{"compound": "amorphous Ga-Zn oxide (Ga:Zn = 2:1)", "system": "H that isn't a hydroxyl's at an O vacancy holding one H (charge 0; with one electron trapped on metals)", "method": "LAK on r2SCAN geometries", "remark": "not checked against measurements; a learned potential made the glass; such forms are almost never the stable ones; some sites may ionize in a larger cell; some sites aren't minima in HSE06", "isotropic ¹H hyperfine coupling (mean over the 14 sites where it's bonded to 1 Ga and 1 Zn) [MHz]": 52}
{"compound": "low-density amorphous structure of InGaZnO4 at 5.24 grams per cubic centimetre", "system": "H atom (neighbours Zn at 1.68 Å (which has 3 O), Zn at 1.68 Å (3 O); nearest O at 2.87 and 2.94 Å) at an O vacancy holding one H (charge 0; as H on metal; the missing O was bonded to 1 In and 2 Zn; nearest metals Zn at 1.6 Å, Zn at 2.0 Å, In at 2.1 Å, Zn at 3.8 Å and In at 4.0 Å)", "method": "LAK on r2SCAN geometries", "remark": "not checked against measurements; a learned potential made the glass; it may ionize in a larger cell; this form is never the stable one in HSE06", "isotropic ¹H hyperfine coupling [MHz]": 103, "principal ¹H hyperfine value (smallest in size) [MHz]": 98.0, "principal ¹H hyperfine value (middle in size) [MHz]": 99.0, "principal ¹H hyperfine value (largest in size) [MHz]": 113}
{"compound": "a-GaZnO (Ga:Zn = 1:5)", "system": "H atom (neighbours Ga at 1.64 Å (which has 3 O), Ga at 1.73 Å (3 O); nearest O at 2.31 and 2.55 Å) at an O vacancy holding one H (charge 0; as H on metal; the missing O was bonded to 2 Ga and 1 Zn; nearest metals Ga at 1.9 Å, Ga at 2.1 Å, Zn at 2.5 Å, Zn at 2.8 Å and Zn at 2.8 Å)", "method": "HSE06 on r2SCAN geometries", "remark": "not checked against measurements; a learned potential made the glass; it may ionize in a larger cell; this form is never the stable one in HSE06", "isotropic ¹H hyperfine coupling [MHz]": 4.3, "principal ¹H hyperfine value (smallest in size) [MHz]": 3.2, "principal ¹H hyperfine value (middle in size) [MHz]": 3.5, "principal ¹H hyperfine value (largest in size) [MHz]": 6.3}
{"compound": "amorphous oxide with a metal composition of In:Ga:Zn = 3:1:1", "system": "H atom (neighbours In at 1.72 Å (which has 4 O), In at 2.18 Å (4 O); nearest O at 2.11 and 2.61 Å) at an O vacancy with one H 2.4 Å away (charge 0; as H on metal; the missing O was bonded to 3 In and 1 Ga; the metals nearest to the vacant site are Ga at 1.6 Å, In at 2.3 Å, In at 2.5 Å, In at 3.6 Å and Ga at 3.8 Å)", "method": "DFT-r2SCAN", "remark": "not checked against measurements; a learned potential made the glass; it may ionize in a larger cell; this form is never the stable one in HSE06", "isotropic ¹H hyperfine coupling [MHz]": 92.4, "principal ¹H hyperfine value (smallest in size) [MHz]": 90.4, "principal ¹H hyperfine value (middle in size) [MHz]": 90.9, "principal ¹H hyperfine value (largest in size) [MHz]": 95.7}